First-principles data

At the LAK + Landauer transport level, the asymmetric 26.5° grain boundary (7 -12 4)/(-13 -6 2) (Σ19) in CsCl-type NiAl (remark: the same calculation in r2SCAN missed its lab check on pure metals' clean boundaries; a form of nearly equal energy has another resistance) shows a RA product of 0.489 fΩ m², an average probability that an electron coming from the (7 -12 4) grain is reflected of 34.2 %, an average probability that an electron coming from the (-13 -6 2) grain is reflected of 32.7 % and a Landauer conductance per unit area of 0.6843 ×10¹⁵ S/m². At the rev-vdW-DF2 on r2SCAN+rVV10 geometries level, one Co atom on free-standing monolayer graphene with a single C vacancy at 2% biaxial stretching (remark: not checked against measurements; leaving the opening costs more) shows a ΔE‡ for passage through the sheet, relative to the landing site of 1.93 eV. According to optB88-vdW//rev-vdW-DF2, *CoCl2 → *CoCl + *Cl over Co(0001) (remark: the same calculation in rev-vdW-DF2 missed its lab check; it probably has a faster way to split) has a forward barrier Ea,fwd, referenced to the adsorbed reactant of 0.25 eV and a transition-state energy relative to the gas-phase reactant of -3.06 eV. At the optB88-vdW//r2SCAN+rVV10 level, bis(ethylcyclopentadienyl)ruthenium adsorbed on a full inhibitor layer of bis(dimethylamino)dimethylsilane (bound by SiMe2(NMe2)2 + H* → SiC4H12N* + C2H7N; 1.8 per nm²) on amorphous Al2O3 with 7.2 OH/nm² (1.11 nm² supercell) (remark: not checked against measurements; one patch of a glass that a learned potential made; the slab has a lower form) shows a non-dissociative adsorption energy (negative if bound) of -0.95 eV. According to ωB97X-D3(BJ), gaseous LaFCl2⁻ (doublet, anion of: dichlorofluorolanthanum) has a Hirshfeld charge on La of 0.27 e, a Hirshfeld charge on F of -0.42 e, a q_Hirshfeld per Cl atom of -0.43 e, an integrated spin density on the La atom (Hirshfeld partitioning) of 0.96, an integrated spin density on the F atom (Hirshfeld partitioning) of 0.01 and a Hirshfeld atomic spin population of each Cl of 0.01. According to r2SCAN meta-GGA, a Ga atom (bonded to 5 O; 3.08 Å from the defect) at interstitial H (charge -1; as H on metal; nearest metals Ga at 1.5 Å, Ga at 3.0 Å, Ga at 3.1 Å, Ga at 3.1 Å and Ga at 3.2 Å) in amorphous form of Ga2O3 (remark: such values missed their lab check; a learned potential made the glass; usually not the lowest form at this charge) has a ⁷¹Ga quadrupolar coupling constant C_Q of -16.7 MHz and an asymmetry parameter η of the electric field gradient tensor of 0.74. At the LDA on r2SCAN+rVV10 geometries level, tantalum substituting for titanium at the 180-degree domain wall on (100) in tetragonal PbTiO3 (SrTiO3-clamped a and b axes, net charge +1 on the defect, crystal coordinates (0.5, 0.5, 0.5) in the non-polar parent cell, defect density on the wall 1 per 65 Å², wall moving as a whole flat front) (remark: not checked against measurements; uncorrected for its images' field, which can attract the wall; may not be converged with the cell's length) shows a domain-wall step barrier through the defect, easier direction of 0.307 eV, a ΔE‡ of the domain-wall step through the defect, harder direction of 0.308 eV, an Ea for domain-wall motion past the defect (overall, easy direction) of 0.396 eV and an overall DW propagation barrier across the defect site (harder direction) of 0.398 eV. At the LAK on r2SCAN geometries level, an O atom (neighbours Zn at 1.89 Å (which has 4 O), In at 2.06 Å (5 O), In at 2.11 Å (5 O); H at 2.29 Å; 2.29 Å from the defect) at interstitial H (charge 0; as H on metal; nearest metals In at 2.3 Å, In at 2.5 Å, In at 2.6 Å, Ga at 2.7 Å and In at 2.8 Å) in underdense amorphous InGaZnO4 of density 4.75 g/cm³ (remark: a learned potential made the glass; the structure isn't a minimum in HSE06; this form is never the stable one in HSE06) shows an isotropic ¹⁷O hyperfine constant a_iso of -52.4 MHz, a ¹⁷O HFC tensor principal value of least magnitude of -36.7 MHz, a principal value of A(¹⁷O) with the second-largest magnitude of -37.5 MHz and a ¹⁷O HFC tensor principal value of greatest magnitude of -82.9 MHz. According to HISS, interstitial H in amorphous In-Ga-Zn oxide (In:Ga:Zn = 2:2:1) (remark: a learned potential made the glass; not checked against measurements; some of its traps are shallow in r2SCAN, and may ionise in a larger cell) has a standard deviation over sites of the Fermi level at which charge states +1 and -1 have equal formation energy of 0.25 eV and a site-to-site variation (standard deviation) of the +1/-1 level, after any energetically favorable hop at each charge of 0.25 eV. According to r2SCAN+rVV10, Al(NMe2)3 adsorbed on bare cubic TaN(100), distorted (molecularly adsorbed at 0.65 per nm²) (remark: the thin slab distorts; the surface is metastable, as it has a lower form) has a deformation energy of the surface of 0.76 eV, an adsorbate deformation energy of 1.94 eV, an adsorbate-slab interaction energy, excluding deformation energies of -6.80 eV and a nonlocal vdW term of the adsorption energy of -0.93 eV. According to r2SCAN+rVV10, the reaction HfBr3* + F* + SiBr4(g) → HfBr4* + SiFBr3(g) at a top Hf atom (originally bonded to 6 F) on HfF4(100) slab (1.52 nm² surface cell) (remark: not checked against measurements; a state may be metastable) has a reaction energy of the ligand's uptake of 0.59 eV. According to r2SCAN + T-matrix and Boltzmann transport, silicon on the indium site (SiIn) in bixbyite indium(III) oxide in Ia-3 (In site with S6 symmetry, charge state +1, free-carrier scattering neglected, defect concentration 1 × 10²⁰ cm⁻³) (remark: this method missed its lab check on dopants that give free carriers; the defect's scattering is probably a little low) has a phonon thermal conductivity at 300 K with defect-induced force-constant changes but no mass difference of 12.7 W/mK. According to r2SCAN meta-GGA, boron arsenide (BAs) in F-43m ((111)[-1-12] shear loading, all other σij = 0) has a true shear stress at a shear strain of 1.4% of 1.75 GPa, a true shear stress at a shear strain of 3.5% of 4.46 GPa, a true shear stress at a shear strain of 7% of 9.18 GPa, a true shear stress at a shear strain of 10.5% of 14.1 GPa, a true shear stress at a shear strain of 14% of 18.9 GPa and a true shear stress at a shear strain of 17.5% of 23.6 GPa. At the HSE06 hybrid DFT level, Ag on Ga's site in wurtzite GaN in P63mc (net spin 2 μB at charge 0 and 1 μB at charge -1) (remark: from an extrapolated curve; such barriers missed their lab check, and real ones can be far lower) shows a classical e⁻ capture barrier (CCD curve crossing, q_initial = 0) of 1.43 eV and a classical barrier to hole trapping by the defect in charge state -1, from configuration-coordinate curves of 0.50 eV. According to one-shot HSE06 on r2SCAN+rVV10 orbitals and geometries, a free-standing (011) film of 8 cation layers cut from polar orthorhombic (Pca21) HfO2 (polar axis c, with 3 H2O taken up on each face and 1 × (H⁺ taken off on the positive face and H⁺ added on the negative face) per 37 Å² cell) (remark: not checked against measurements; rough, as the bare film leaves this phase) has a H2O adsorption energy per cell relative to the bare film (negative = favorable) of -6.489 eV. At the harmonic transition-state theory on optB88-vdW//rev-vdW-DF2 level, the reaction SiCl2CH3* → SiClCH3* + Cl* on Si-terminated TiSi(210) (axes b < c < a) (remark: the same calculation in rev-vdW-DF2 missed its lab check on barriers) shows a log10 of the forward rate constant in s⁻¹ at 200 °C of 12.0, a log10 of the forward rate constant in s⁻¹ at 300 °C of 12.2, a log10 of the forward rate constant in s⁻¹ at 400 °C of 12.3 and a log10 of the site-normalized backward rate constant in s⁻¹ at unit coverages, 300 °C of 11.6.